First-principles data

r2SCAN meta-GGA gives WO3 [P-42_1m, #113] (+1.5% biaxial strain parallel to (001)) a lowest zone-centre optic mode frequency (negative when imaginary) of 25.72 cm⁻¹. DFT (PBEsol) predicts that BaMgTe2 [R3m, #160] has an elastic Debye temperature θD of 199.8 K. r2SCAN meta-GGA gives ZrNb [P4/nmm, #129] a ρ(300 K) of 46.7 μΩ-cm. Measurements on Nb0.5Zr0.5 (alloy, Im-3m) find a resistivity of 63 μΩ cm (polycrystal, 273 K, alloy wire). HSE06 hybrid DFT predicts that HfNb3Ru2Zn2 [I4mm, #107] (remark: doubtful: the cell and its end members may not have kept one structure) has a mixing energy relative to Hf2RuZn and Nb2RuZn in the P4/mmm structure of 43.83 meV/atom. PET-MAD-S 1.6 (machine-learned potential) predicts that In2GaAs2Sb [P3m1, #156] has a volume of 28.6 Å^3/atom. r2SCAN meta-GGA gives In3GaN2As2 [Amm2, #38] a lowest zone-centre optic mode frequency (negative when imaginary) of 49.16 cm⁻¹. HSE06 hybrid DFT predicts that Cu2HgGeTeS2Se [Cm, #8] (remark: doubtful: it includes the strain energy of another functional's geometry) has a formation energy of -0.31 eV per atom. r2SCAN meta-GGA predicts that SnO2 [Pbca, #61] has a lattice constant a of 5.481 angstrom, a unit-cell edge length b of 9.634 angstrom, a c lattice constant of 5.740 angstrom, a mass density of 6.606 g/cc and a mean nearest-neighbour (NN) spacing of 2.045 angstrom. In the lab, SnO2 (cassiterite, P42/mnm) shows a density of 6.9 g/cm³ (specific gravity). r2SCAN+rVV10 predicts that MgCd2Zn2O5 [R3m, #160] (+1% biaxial strain parallel to (10-10)) has a ΔE vs. the undeformed cell of 1.347 meV/atom and a mean in-plane stress (negative in compression) of 1.639 GPa. PBEsol+D3 gives wurtzite BeO [P6_3mc, #186] (+2% biaxial strain parallel to (10-10)) a calculated minimum vertical band gap of 7.103 eV. Experimentally, unstrained BeO (P63mc) has a band gap of 10.59 eV (ground-state structure, not zinc-blende). r2SCAN meta-GGA predicts that ZrPd3Au2 [Cmmm, #65] has a DOS within ~0.2 eV of EF of 0.331 states/eV per atom. r2SCAN+D3(BJ) predicts that Al2TeS4 [C2/m] has a calculated electronic band gap of 1.89 eV.